Calculated properties

According to HSE06 ΔSCF on r²SCAN+rVV10 geometries, a surface Hf atom (bonded to 6 O, and to F of the adsorbate; 1.1 Å below the adsorbate-free surface's top heavy atom) beside intact adsorbed CF4 on bare m-HfO₂(-111) surface (surface concentration Γ = 0.76 nm⁻²) (remark: its lab check passed, but had no case like this; its calibration, in a metal, may not carry over; less sure for a transition metal in a compound) has a Hf 4f7/2 BE (vs. E_vac of the adsorbate-free surface, one-point calibration to experiment) of 21.87 eV.